Simulation summary

Within r²SCAN+rVV10, the (0001) surface of EuZn2Sb2 in P-3m1 is found to have a work function of 4.34 eV.
Within r2SCAN, the (210) surface of EuInN in P4/nmm is found to have a work function of 3.01 eV.
The (116) surface of ZrPd2Si2 in I4/mmm was studied in r2SCAN, where its work function equals 4.21 eV.
Within r2SCAN, the (101) surface of ZrAl2Ge in I4/mmm is found to have a work function of 4.28 eV.
The (100) surface of GaRuO4 in I4_1md was studied in r2SCAN, where its work function equals 6.76 eV.
The (0001) surface of Hf5Ge3 in P6_3/mcm was studied in PBEsol, where its work function equals 3.57 eV.
The (103) surface of ScTa2C3 in Immm was studied in r2SCAN, where its work function equals 3.62 eV.
Within r²SCAN+rVV10, the (21-30) surface of LiN2 in P6_3/mmc is found to have a work function of 2.70 eV.
The (211) surface of L21 Ru2NbAl was studied in r2SCAN, where its work function equals 4.05 eV.
The (101) surface of PrNiBi2 in P4/nmm (ISPIN = 1) was studied in r2SCAN, where its work function equals 4.21 eV.
Within r²SCAN+rVV10, the (0001) surface of BiNi2Te2 in P6_3/mmc (ISPIN = 1) is found to have a work function of 4.92 eV.
The (110) surface of Heusler ScPd2Al was studied in LDA, where its work function equals 4.22 eV.
The (010) surface of Ti3GeC in Cmcm was studied in r2SCAN, where its work function equals 4.77 eV.
Within r2SCAN, the (010) surface of ScFe4Si2 in Pnnm is found to have a work function of 3.76 eV.
The (151) surface of LaIn4 in Cmmm was studied in r2SCAN, where its work function equals 3.68 eV.
The (101) surface of L10 NiPt in P4/mmm (ISPIN = 1) was studied in r2SCAN, where its work function equals 5.41 eV.